An ordered monolayer of the thiol C12H26S (R-SH → RS* + ½ H2, R = dodecyl) on adsorbate-free Ti(0001) surface (3.85 molecules per square nanometre, with 2 in the computational cell) was studied in rev-vdW-DF2 (remark: r2SCAN+rVV10's magnetism here may be an artefact; without spin, though the layer may be magnetic), where its N_gauche in the tails equals 0 per cell, its average number of bonds between adsorbate and surface, N_b equals 4 per molecule and its average S(molecule)–Ti(surface) bond distance equals 2.53 Å.
gaseous Ir(acac)(CO)2 (name: (acetylacetonato)dicarbonyliridium) was studied in G0W0@ωB97X-D3(BJ)//ωB97X-D3(BJ) (remark: not checked against measurements), where its negative of the energy of occupied level 19 relative to vacuum, counted from the highest, degenerate levels grouped equals 16.2 eV, its negative of the energy of occupied level 20 relative to vacuum, counted from the highest, degenerate levels grouped equals 16.7 eV, its negative of the energy of occupied level 21 relative to vacuum, counted from the highest, degenerate levels grouped equals 17.4 eV, its negative of the energy of occupied level 22 relative to vacuum, counted from the highest, degenerate levels grouped equals 18.2 eV, its negative of the energy of occupied level 23 relative to vacuum, counted from the highest, degenerate levels grouped equals 18.8 eV and its negative of the energy of occupied level 24 relative to vacuum, counted from the highest, degenerate levels grouped equals 19.5 eV.
A pair of substitutional copper (replacing cobalt) and interstitial carbon atoms in cubic Co [Fm-3m] (108-site supercell, pair separation 3.95 Å, 1 common host neighbor, C coordinated by 6 Co) was studied in r2SCAN, where its shortest C-Co interatomic distance equals 1.86 Å.
Within ωB97M-V//r2SCAN+rVV10, the reaction Sn(acnac)3* + F* → Sn vacancy + SnF(acnac)3(g) (acnac = 4-iminopent-2-en-2-olate) at a top Sn atom (originally bonded to 5 O and 1 F) on fluorinated rutile SnO2(110), with 9.3 F per nm² (1.29 nm² cell) (remark: not checked against measurements; a state may be metastable; crowded by its periodic images; sensitive to the slab's thickness) is found to have an etch product desorption energy of 4.30 eV.